Computed values

Calculations on the (10-10) surface of NiAs-type PtBi [P63/mmc] (7.6 Å film) with PBEsol yield a surface energy σ of 0.8 J/m².
With r²SCAN, we obtain for Ga-site Hg (Hg<sub>Ga</sub>) in AlCu<sub>2</sub>GaO<sub>4</sub> (aluminum copper gallium oxide) [P-3m1] (1 of 4 replaced) a total magnetic moment per cell of 1 μ_B and a largest atomic spin magnetic moment of 0.106 μ_B.
Calculations on the (010) face of Pt-Au-Ag compound Pt<sub>3</sub>Au<sub>2</sub>Ag [Amm2] (thickness t = 6.9 Å) with BLYP (remark: doubtful: it includes the strain energy of another functional's geometry) yield a surface energy σ of 0.9 J/m².
With LDA, we obtain for the (10-11) surface of GeS2 [P3221] (8.0 Å film) a surface energy σ of 0.6 J/m².
With PBEsol, we obtain for the Al-Cu compound AlCu [P4/mmm] a DOS near E<sub>F</sub> (about ±0.4 eV) of 0.301 states/eV per atom, a Drude ħω_p (rms average over x, y and z) of 8.393 eV, an in-plane Drude plasma frequency of 7.777 eV, a Drude ħω_p (c-axis component) of 9.506 eV, a ⟨ρλ⟩ (orientational average) of 7.641 10⁻¹⁶ Ω m² and an ab-plane ρ × λ of 8.843 10⁻¹⁶ Ω m².
Calculations on the (11-20) face of ordered Si<sub>0.5</sub>Sn<sub>0.5</sub> [P6<sub>3</sub>mc] (H-capped slab of thickness 8.5 Å) with r²SCAN yield a centre-to-centre vertical distance between the film's highest and lowest atoms other than hydrogen of 6.300 Å and a shortest distance between non-H atoms of 2.585 Å.
With PBEsol, we obtain for a neutral Cs vacancy defect (v<sub>Cs</sub>) in Cs<sub>2</sub>NiO<sub>2</sub> (cesium nickel oxide) [I4/mmm] (calculated in a cell of 25 atoms) a calculated largest gap near E<sub>F</sub> of 0.939 eV and a calculated energy separation between the highest filled and lowest empty states of 0.000 eV.
Calculations on the (10-10) face of wurtzite MgTe (thickness t = 11.9 Å) with PBEsol yield an average distance from each atom to its closest neighbor of 2.738 Å, a film thickness t from the outermost nuclear positions of 9.760 Å and a shortest interatomic distance of 2.668 Å.
Calculations on K3NaCu4Mo4N8 [I-4m2] with PET-OMAD-S (machine-learned potential) yield an ω<sub>max</sub>(Γ) of the simulation cell of 538.1 cm^-1.
Calculations on the (100) face of polar orthorhombic HfO<sub>2</sub> [Pca2<sub>1</sub>] (thickness t = 10.5 Å) with MACE-MPA-0 (machine-learned potential) yield a surface energy σ of 2.5 J/m².
Calculations on a neutral Bi vacancy defect (v<sub>Bi</sub>) in BiSbO<sub>4</sub> [Cmmm] (calculated in a cell of 24 atoms) with r²SCAN (remark: doubtful: the moment doesn't fit the electron count, so bands are partly filled on this k-mesh) yield a total magnetic moment per cell of 0.559 μ_B and a largest atomic spin magnetic moment of 0.063 μ_B.
Calculations on the (11-20) surface of In3AsSb2 [P3m1] (6.8 Å film) with LDA yield an ionization energy of 4.8 eV.